Simulation summary

Within LAK on r²SCAN geometries, a Zn atom (neighbours O at 1.88, 1.92, 1.98 and 2.18 Å; nearest metal In at 3.00 Å; 1.92 Å from the defect) at an O vacancy (charge +1; the missing O was bonded to 1 In and 3 Zn; nearest metals Zn at 1.9 Å, Zn at 2.0 Å, In at 2.2 Å, Zn at 2.4 Å and Ga at 3.4 Å) in amorphous InGaZnO4 (remark: a learned potential made the glass; it may ionize in a larger cell; this form is never the stable one in HSE06) is found to have a s contribution to the local spin moment in the PAW sphere of 0.007 electrons, an atomic p spin population (PAW sphere) of 0.005 electrons and a d-orbital spin population in the atom's PAW sphere of 0.003 electrons.